Simulation summary

| Formula | Case | Theory | Remark | Total spin magnetisation in charge state -1 [μ_B] | Shortest bond length of the P atom, to Si, charge state -1 [Å] | Partial charge of the phosphorus atom from intrinsic atomic orbitals, charge state -1 [e] | max. Hirshfeld spin per atom (Si, q = -1) [μ_B] |
|---|---|---|---|---|---|---|---|
| C dangling bond (backed by three Si, a C adatom over a second-layer C) with P in place of the C near the interface of SiO2 on the polar faces of 4H-SiC | 0.4 Å deep in amorphous SiO2 measured from interface 1, SiO2 on the (0001) Si face of 4H-SiC | DFT-HSE06 | one site in one model | 1 | 2.265 | -0.40 | 0.36 |